Simulation summary

orthorhombic Ga2Y3La (Pmc2_1) by r2SCAN → site-resolved magnetic moment (La) 0.26 μB
Hf2Ti4Ge3N3 (C2/c) by r2SCAN → V/N 13.5 Å3/atom
cubic InIr4La (F-43m) by r2SCAN → average atomic basin volume of lanthanum from Bader analysis 18.1 Å³, average atomic basin volume of iridium from Bader analysis 18.6 Å³, average atomic basin volume of indium from Bader analysis 16.7 Å³
defect zinc-blende Si3P4 by r2SCAN → elastic constant C11 137 GPa, elastic constant C12 48.8 GPa, elastic constant C44 76.9 GPa
BiNiPuO6 (P-31c) by r2SCAN+U → Pu 6d electron count per atom (filled states) 1.6, plutonium 6d band centre (filled states only, valence band top at zero) -4.37 eV, Pu 5f electron count per atom (filled states) 4.7, plutonium 5f band centre (filled states only, valence band top at zero) -2.58 eV, O 2p electron count per atom (filled states) 4.7, oxygen 2p band centre (filled states only, valence band top at zero) -3.05 eV
tetragonal Sc4AsSe4 (I4/m) by r2SCAN → enthalpy of formation -1.81 eV atom⁻¹
SrNbO3 (Imma) by r2SCAN → imaginary part of the interband dielectric function at 3 eV 0.63, imaginary part of the interband dielectric function at 5 eV 1.2
FeIr2Al3 (P4/mmm) by r2SCAN → K 233 GPa
triclinic C11H11NO5 (P-1) by r2SCAN+rVV10 → C 2p electron count per atom (filled states) 2.7, carbon 2p band centre (filled states only, valence band top at zero) -4.27 eV, H 1s electron count per atom (filled states) 0.7, hydrogen 1s band centre (filled states only, valence band top at zero) -5.02 eV, O 2p electron count per atom (filled states) 4.4, oxygen 2p band centre (filled states only, valence band top at zero) -3.13 eV
BaGaO(BO3) (Pccn) by r2SCAN → convex hull distance ΔE_hull 2 meV/atom, cohesive energy 5.88 eV atom⁻¹, ρ 4.26 g/cm³
Ba4LaCrTi4O15 (Cmmm) by r2SCAN+U shifted to the HSE06 gap → lowest photon energy with direct absorption coefficient α_dir ≥ 1 μm⁻¹ 3.06 eV, calculated onset–gap separation (E_onset − E_gap) 0.12 eV, lowest photon energy with direct absorption coefficient α_dir ≥ 10 μm⁻¹ 4.02 eV, direct optical absorption coefficient α at λ = 589 nm 0.00 per μm, theoretical maximum power conversion efficiency of a 0.5 μm thick solar cell from direct absorption 3.5 %
LaCm3O4Br4 (Amm2) by r2SCAN+rVV10 → average electron effective mass 1.70 m₀